First-principles data

Calculations on trigonal Ge₃Sn₄ (P-3m1, #164) with DFT-PBEsol yield a volume of 24.3 Å³ per atom.

Calculations on scheelite-type zirconium silicate with DFT-r2SCAN yield a hole mass (harmonic mean over directions) of 1.571 m_e.

With r2SCAN0, we obtain for triclinic PtHf₃Se₈ (P-1, #2) (P-1 ordering) (remark: doubtful: it includes the strain energy of another functional's geometry) an energy relative to the C2/m order of 32.56 meV/atom.

Calculations on triclinic C₁₆H₁₁ISe (P1, #1) with DFT (LDA) yield a calculated smallest direct gap of 1.106 eV.

Calculations on orthorhombic Ru₂PuSi₂ (Fmmm, #69) with PET-OMat-S (machine-learned potential) (remark: not the ground state) yield a volume of 16.9 Å³ per atom.

Calculations on MgHg3S4 (R3m) with SevenNet-0 (machine-learned potential) yield an energy of formation of -0.44 eV per atom.

With RPA@r2SCAN, we obtain for monoclinic Pb₂SeTe (Cm, #8) an energy of formation of -0.49 eV per atom.

With HSE12s, we obtain for LaCeCu2Ge2 (P-6m2) (on the lattice of LaCeCu2Si2) a density of states within about 0.4 eV of the Fermi level of 0.329 states/eV per atom, a spin polarisation near the Fermi level of 8.19 % and a largest spin moment on one atom of 0.993 μB.

Calculations on orthorhombic ZnAu₂GeS₄ (Pmn2₁, #31) with r2SCAN-L (remark: doubtful: it includes the strain energy of another functional's geometry) yield an energy of formation of -0.31 eV per atom.

Calculations on YCuAl4Ge2 (R-3m) with DFT-PBEsol yield a density of states within about 0.2 eV of the Fermi level of 0.174 states/eV per atom, a shear modulus (Hill average) of 56.86 GPa, a Young's modulus (Hill average) of 140.5 GPa, an elastic constant C11 of 168.1 GPa, an elastic constant C12 of 58.24 GPa and an elastic constant C13 of 45.79 GPa.

With MS0, we obtain for BiNbO4 (I41/amd) a mean electron mass of 0.51 electron masses.

With DFT-PBEsol, we obtain for Co6PtNi (C2/m) (-1.2% uniaxial strain along [100]) a volume of 11.0 Å³ per atom.

With MACE-MPA-0 (machine-learned potential), we obtain for Cu2SnS2Te (Imm2) an energy of formation of -0.26 eV per atom.

With HISS, we obtain for VGe2 (I4/mmm) a volume of 14.0 Å³ per atom.

With TM, we obtain for rhombohedral TlInF₆ (R-3, #148) a mean electron mass of 0.50 electron masses.

With GW (G0W0 from r2SCAN), we obtain for orthorhombic BiN₂F₅ (Immm, #71) (ε_biax = +3% in the (100) plane, all other strains zero) a calculated band gap of 6.75 eV.